Calculated properties

GGA-PBE predicts that TaV2MoO6 [R3, No. 146] (-1% uniaxial strain parallel to [0001]) has an average transverse strain of 0.446 %.
MACE-MPA-0 (machine-learned potential) predicts that Ba2TiNbO6 [P4/mmm, No. 123] has a lowest q = 0 optical phonon frequency ν_opt (minus sign if imaginary) of -98.62 cm⁻¹.
revPBE predicts that PdCoB [Fmmm] has a magnetic moment of 0.35 Bohr magnetons per atom.
GGA-PBE gives ordered HgS0.5Se0.5 [P-4m2, No. 115] ((001) plane strained biaxially by +1%, remaining dimensions unchanged) a lowest q = 0 optical phonon frequency ν_opt (minus sign if imaginary) of 23.10 cm⁻¹.